DFT results

Task: estimate the r²SCAN with HSE06 band edges result for a samarium dopant on a lanthanum site in rhombohedral LaAlO3 (#167) (in the growth regime where the defect forms most readily).
Answer: formation energy with Fermi level in mid gap 0.21 eV

Task: estimate the r²SCAN+rVV10 with HSE06 band edges result for a lanthanum dopant on a strontium site in monoclinic P3 Sc1 Sr3 (#14) (4e site, x = 0.4, y = 0.23, z = 0.92, in the growth limit that most favours the defect) (remark: further charges may be stable).
Answer: formation energy with Fermi level in mid gap 0.33 eV

Q: What does r²SCAN with HSE06 band edges give for an interstitial cobalt atom in wurtzite AlN (in the growth regime where the defect forms most readily) (remark: further charges may be stable)?
A: The formation energy with Fermi level in mid gap is 5.07 eV.

Task: estimate the r²SCAN+rVV10 with HSE06 band edges result for an iron dopant on an yttrium site in orthorhombic Se2 Te1 Y2 (#71) (in the growth regime where the defect forms most readily).
Answer: formation energy with Fermi level in mid gap 1.65 eV

Task: estimate the r²SCAN with HSE06 band edges result for a sulfur dopant on a fluorine site in cubic Ba1 F7 Ta1 (#205) (24d (0.05, 0.12, 0.26), at the defect's most favourable chemical potentials) (remark: further charges may be stable).
Answer: formation energy with Fermi level in mid gap 2.64 eV

Q: What does r²SCAN with HSE06 band edges give for Cd on Ag's site in orthorhombic Ag2SO4 (Fddd) (in the growth that favours it most) (remark: further charges may be stable)?
A: The formation energy with Fermi level in mid gap is 1.17 eV.

Task: estimate the r²SCAN with HSE06 band edges result for a germanium monovacancy in orthorhombic Co1 Ge1 Te1 (#61) (in the growth regime where the defect forms most readily) (remark: further charges may be stable).
Answer: formation energy with Fermi level in mid gap 1.99 eV

Q: What does r²SCAN with HSE06 band edges give for a fluorine dopant on a selenium site in olivine-type Mg2GeSe4 (8d (0.17, 0.52, 0.25), at the defect's most favourable chemical potentials)?
A: The formation energy with Fermi level in mid gap is 1.87 eV.